Calculated properties

## the reaction NH3* → NH2* + H* on Ru(10-15) precovered with 5.9 C2H5 per nm², 1.35 nm² cell
harmonic transition-state theory on rev-vdW-DF2 results
remark: this method missed its lab check on clean surfaces' barriers; the layer has a lower arrangement that the search missed; the layer rearranges into a higher form than its reference, and a lower one may exist; the search may have missed a lower arrangement of the layer; any barrier to entering the layer is left out
log10 of the unblocked reaction probability per gas-surface encounter at 300 °C (no blocking by the layer): -3.4

## the reaction Mo((CH3)3CN)2(N(CH3)2)2* → Mo((CH3)3CN)2(N(CH3)2)* + N(CH3)2* on Mo(110) precovered with 9.1 O per nm², 1.75 nm² cell
harmonic transition-state theory on r2SCAN+rVV10//rev-vdW-DF2 results
remark: the same calculation in rev-vdW-DF2 missed its lab check on clean surfaces' barriers; the saddle has no imaginary mode on a rigid slab; may be too fast, as any rise to the separated fragments isn't counted
log10 of the unblocked reaction probability per gas-surface encounter at 300 °C (no blocking by the layer): 0.0